First-principles data

glassy CaMgSi2O6, reaction Mg-O + NH3 → Mg-NH2 + H-O of one molecule with one Mg-O bond, at one 1.99 Å bond picked as typical, with the attacked Mg bonded to 5 O, and the leaving O to 1 Si, 1 Mg and 1 Ca at angles of 101° and 114° to the bond, in the product by r2SCAN+rVV10 (remark: a learned potential made the glass; other bonds change too; the product is barely a minimum) → Bader charge on Mg at the site of attack 1.67 e, QTAIM charge of the leaving O atom -1.51 e, Bader charge of the nitrogen from the molecule -1.55 e, AIM charge on the hydrogen atom being transferred 0.62 e